Calculated properties

Formula; Symmetry; System; Functional; Remark; Result
hcp Cd; P63/mmc; Au substituting for Cd, 1 in 36; DFT (r2SCAN); doubtful: it includes the strain energy of another functional's geometry; substitution energy -0.39 eV
ferroelectric LN; -; neutral Nb on the Li site (Nb_Li), 40-atom cell, from the pure elements; DFT (PBE); -; formation energy 2.47 eV
zircon gadolinium orthovanadate; -; -; DFT (r2SCAN); -; largest spin moment on one atom 6.887 μB
ScInN2 (scandium indium nitride); No. 166; (10-10) slab, 3.8 Å film; DFT (LDA); -; ionization energy 4.54 eV